DFT results

When Mo3AuN (Pm-3m) is calculated with r2SCAN, the free-carrier plasma frequency is 5.29 eV, the vF,rms is 4.30 ×10⁵ m/s and the resistivity–mean free path product (ρλ) is 8.11 ×10⁻¹⁶ Ω m².
When NiRhZnAl (F-43m) is calculated with r2SCAN, the free-carrier plasma frequency is 5.66 eV, the vF,rms is 5.90 ×10⁵ m/s and the resistivity–mean free path product (ρλ) is 11.4 ×10⁻¹⁶ Ω m².
When MgNiP (P-62m) is calculated with r2SCAN, the free-carrier plasma frequency is 3.80 eV, the vF,rms is 4.02 ×10⁵ m/s, the resistivity–mean free path product (ρλ) is 15.0 ×10⁻¹⁶ Ω m², the lowest plasma frequency ωp is 2.87 eV, the highest plasma frequency ωp in any direction is 5.18 eV and the product of resistivity and electron mean free path along the most favourable axis is 8.77 ×10⁻¹⁶ Ω m².
When Ti2Mn3Al (P4/mmm) is calculated with r2SCAN, the free-carrier plasma frequency is 3.75 eV, the vF,rms is 3.23 ×10⁵ m/s, the resistivity–mean free path product (ρλ) is 12.2 ×10⁻¹⁶ Ω m², the lowest plasma frequency ωp is 0.76 eV, the highest plasma frequency ωp in any direction is 4.57 eV and the product of resistivity and electron mean free path along the most favourable axis is 8.25 ×10⁻¹⁶ Ω m².
When Cs4KZn3F12 (Im-3m) is calculated with r2SCAN, the free-carrier plasma frequency is 0.63 eV, the vF,rms is 1.01 ×10⁵ m/s, the resistivity–mean free path product (ρλ) is 137 ×10⁻¹⁶ Ω m² and the transport spin polarization Pt is -100 %.
When Fe2RuIr9 (P4/mmm) is calculated with r2SCAN, the free-carrier plasma frequency is 4.04 eV, the vF,rms is 3.33 ×10⁵ m/s, the resistivity–mean free path product (ρλ) is 11.4 ×10⁻¹⁶ Ω m², the lowest plasma frequency ωp is 3.33 eV, the highest plasma frequency ωp in any direction is 4.35 eV and the product of resistivity and electron mean free path along the most favourable axis is 9.91 ×10⁻¹⁶ Ω m².
We ran r2SCAN on Ba3Rh2Hg2 (C2/m) and found that its free-carrier plasma frequency is 2.14 eV, its vF,rms is 2.80 ×10⁵ m/s, its resistivity–mean free path product (ρλ) is 33.5 ×10⁻¹⁶ Ω m², its lowest plasma frequency ωp is 1.94 eV, its highest plasma frequency ωp in any direction is 2.40 eV and its product of resistivity and electron mean free path along the most favourable axis is 28.1 ×10⁻¹⁶ Ω m².
When FeCo5 (Cmmm) is calculated with r2SCAN, the free-carrier plasma frequency is 7.40 eV, the vF,rms is 5.68 ×10⁵ m/s, the resistivity–mean free path product (ρλ) is 6.46 ×10⁻¹⁶ Ω m², the lowest plasma frequency ωp is 6.90 eV, the highest plasma frequency ωp in any direction is 7.69 eV and the product of resistivity and electron mean free path along the most favourable axis is 5.42 ×10⁻¹⁶ Ω m².